Ta at the Σ5 (001) twist grain boundary in fcc Cu, most stable site, one solute atom per 0.64 nm²; DFT-r2SCAN; shortest Ta-Cu distance from the solute: 2.65 Å; Bader charge of the Ta solute: 1.22 e; Hirshfeld magnetic moment of the Ta solute: 0.00 μB; Voronoi volume of the Ta solute: 13.8 Å³